Computed values

With PBE0-D3(BJ)//ωB97X-D3(BJ), we obtain for gaseous OPh (name: phenoxyl radical) (remark: this method's mean absolute error is over its lab check's limit) an adiabatic electron affinity EA_ad of 2.16 eV.

With transition-state theory on r²SCAN+rVV10, we obtain for H2 adsorbed on amorphous TiO2 with 4.1 OH per nm², carrying the product of O-H* + Ru(PhEt)(Et-chd) → O-Ru(PhEt)(Et-chd·H)* (1.46 nm² cell) (remark: not checked against measurements; one patch of a glass that a learned potential made; the precursor's own reaction is doubtful) a log10 of the attempt frequency for molecular desorption in s⁻¹ at 250 °C of 12.6, a 150 °C rate constant for desorption as the intact molecule, as log10(k/s⁻¹) of 12.6, a 250 °C rate constant for desorption as the intact molecule, as log10(k/s⁻¹) of 12.6, a 350 °C rate constant for desorption as the intact molecule, as log10(k/s⁻¹) of 12.6 and a 450 °C rate constant for desorption as the intact molecule, as log10(k/s⁻¹) of 12.6.

Calculations on the etch step H2O2(g) → H2O (near the surface, with no covalent bond to it) + O (on its neighbour Ge and the site's own Si), with the surface's Ge-Si parted (the first reaction of H2O2 near the Si-Ge dimer bond of (*Ge)2(*GeH)SiH) on Si0.5Ge0.5(100)-2×1 capped with one H per dimer atom (at a site where one Si atom starts bonded to H at 1.49, Ge at 2.38, Ge at 2.39, Ge at 2.44 Å, 1.22 nm² cell) with transition-state theory on rev-vdW-DF2//r²SCAN+rVV10 (remark: r2SCAN+rVV10 missed its lab check on barriers; another bond may react more easily; one random arrangement of the alloy) yield a base-10 logarithm of the forward rate per unoccupied site in s⁻¹, from the gas at 1 Torr, 25 °C of -2.6, a base-10 logarithm of the forward rate per unoccupied site in s⁻¹, from the gas at 1 Torr, 250 °C of -0.4, a base-10 logarithm of the forward rate per unoccupied site in s⁻¹, from the gas at 1 Torr, 600 °C of 1.0, a log10 of the surface reaction rate constant in s⁻¹ at 25 °C, from the adsorbed state of 4.1 and a log10 of the surface reaction rate constant in s⁻¹ at 250 °C, from the adsorbed state of 7.5.

Calculations on Ge-doped t-Hf0.5Zr0.5O2 (P42/nmc, 6.25% Ge on cation sites) (clamped to the polar phase's (001) plane at -3% biaxial strain, in its own lowest orientation, one quasi-random Hf15Zr15Ge2O64 cell) with PBEsol (remark: not checked against measurements; the tetragonal cell is distorted, and is tetragonal only on average) yield a shortest pseudocubic lattice parameter of 4.864 angstrom, a second-longest pseudocubic lattice parameter of 5.109 angstrom and a max(a_pc, b_pc, c_pc) of 5.275 angstrom.